formula, case, method, remark, "solute segregation energy, referenced to an interstitial site in bulk Ir (negative values favour segregation) [eV]"
H at the Σ11 (113)[1-10] symmetric tilt grain boundary in fcc Ir, "most stable interstitial site, one solute atom per 0.86 nm²", r2SCAN, this method missed its lab check, -0.43